DFT results

AlSrLi4 (space group P6/mmm, hexagonal); r²SCAN with the coupling to phonons; Sommerfeld coefficient γ in r2SCAN 12.07 mJ/(mol K²)
ThY3N4 (space group Cmmm, orthorhombic); DFT (r2SCAN); formation energy -1.90 eV/atom
Cs2SiS3 (space group C2/m, monoclinic); r²SCAN+rVV10; magnetic moment 0.00 μB/atom
ZrY2O5 (space group Pnma, orthorhombic), temperature: 300; Boltzmann equation in PET-MAD, on a structure that the potential relaxed and DFT didn't; share of the lattice thermal conductivity that is tunnelling between modes at 300 K by the Boltzmann equation in a learned potential 10.70 %; share of the heat-carrying phonons' scattering that is by four-phonon collisions at 300 K by the Boltzmann equation in a learned potential 1.8 %; free path beyond which half of the heat is carried at 300 K by the Boltzmann equation in a learned potential 32.2 nm; lattice thermal conductivity along a at 300 K by the Boltzmann equation in a learned potential 5.32 W/(m K); lattice thermal conductivity along b at 300 K by the Boltzmann equation in a learned potential 8.51 W/(m K); lattice thermal conductivity along c at 300 K by the Boltzmann equation in a learned potential 6.71 W/(m K)
BeZnO2 (space group Pna21, orthorhombic), temperature: 300, mass of: Be, mass: 65.4; Boltzmann equation in r²SCAN, with Be's mass set to 65.4; share of the lattice thermal conductivity that is tunnelling between modes at 300 K by the Boltzmann equation in r2SCAN, with one element's mass changed 1.51 %; share of the heat-carrying phonons' scattering that is by four-phonon collisions at 300 K by the Boltzmann equation in r2SCAN, with one element's mass changed 4.3 %; free path beyond which half of the heat is carried at 300 K by the Boltzmann equation in r2SCAN, with one element's mass changed 190.2 nm; lattice thermal conductivity along a at 300 K by the Boltzmann equation in r2SCAN, with one element's mass changed 22.15 W/(m K); lattice thermal conductivity along b at 300 K by the Boltzmann equation in r2SCAN, with one element's mass changed 27.60 W/(m K); lattice thermal conductivity along c at 300 K by the Boltzmann equation in r2SCAN, with one element's mass changed 26.43 W/(m K)
Y5Sn4 (space group Cmce); DFT (r2SCAN); bulk modulus 64 GPa
dreyerite (bismuth vanadium tetraoxide); r²SCAN, from the elastic constants; longitudinal sound speed of a polycrystal 5.29 km/s; shear sound speed of a polycrystal 2.46 km/s; Debye temperature from the elastic constants 327 K
Cu2ZrSc3 (space group P4/mmm, tetragonal); r²SCAN+rVV10; formation energy -0.16 eV/atom
Ho3N2 (0001) (space group P-3m1, trigonal); DFT (r2SCAN); surface energy 1.22 J/m2
SnHgCu2TeS3 (space group Cm, monoclinic); DFT (r2SCAN); magnetic moment 0.00 μB/atom
InCdSbTe (space group Pmn21, orthorhombic), temperature: 300; Boltzmann equation in r²SCAN+rVV10; mean lattice thermal conductivity at 300 K by the Boltzmann equation in r2SCAN 4.61 W/(m K); lattice thermal conductivity in r2SCAN with dispersion forces at 300 K in the worst direction 4.09 W/(m K); ratio of the best direction's lattice thermal conductivity to the worst's at 300 K by the Boltzmann equation in r2SCAN 1.24; mean width of the phonons, as a share of their frequency, at 300 K by the Boltzmann equation in r2SCAN 2.03 %; share of the lattice thermal conductivity that is tunnelling between modes at 300 K by the Boltzmann equation in r2SCAN 1.65 %
Fe2TbB2 (space group I4/mmm, tetragonal); r²SCAN+DMFT at 600 K with a fixed double counting, paramagnetic, from the conductivity under 0.5 eV; plasma energy of the conductivity under 0.5 eV by DMFT 4.23 eV